First-principles data

We ran DFT-r2SCAN on ZrOsP (P-62m) and found that its states at Fermi level with spin-orbit coupling is 0.54 per eV per atom and its cohesive energy with spin-orbit coupling is 6.59 eV/atom.

When VCaSi$_{4}$O$_{11}$ (Pna2$_{1}$, No. 33) is calculated with DFT-HSE06, the calculated band gap is 4.81 eV.